DFT results

compound, symmetry, system, theory, remark, result
NbAlCSi, R3m, -, r²SCAN, -, DOS within ~0.2 eV of EF 0.265 states/eV per atom; ⟨vF⟩ 6.132 10⁵ m/s
lanthanum yttrium oxide LaYO3, P3m1, -, GW (G0W0 from PBE), -, calculated min. direct gap 6.124 eV
cobalt nickel silicide CoNi3Si4, R3, -1% uniaxial deformation along [0001], GGA-PBEsol, -, calculated band-gap energy 0.0 eV
ScCsOS, Pmm2, -, PW91, doubtful, directionally averaged hole effective mass (harmonic mean) 0.835 m0
Ba3TaHf2O9, P4/mmm, -, GGA-PBE, -, theoretical density 8.310 g/cc; mean nearest-neighbour (NN) spacing 2.251 Å; lattice constant a 4.173 Å; unit-cell edge length c 12.55 Å; average Hf-site bond length (6 nearest neighbors) 2.097 Å
PtNiTe2, P-3m1, -, PET-OMat-S (machine-learned potential), -, mean atomic volume 20 Å3/atom
hafnium titanium oxide Hf3TiO8, P4/mmm, same cell size and shape as Hf3ZrO8, HSEsol, -, calculated band-gap energy 2.6 eV
hafnium niobium oxide HfNbO4, Pmn2_1, under 2 GPa, GGA-PBE, -, DOS within ~0.4 eV of EF 0.367 states/eV per atom